BaSrHfPbO6 (P4_2/mmc); MACE-MPA-0 (machine-learned potential); bulk modulus: 135 GPa
EuNd2S4 (I-42d); PBE+U; average volume per atom: 23.2 Å³/atom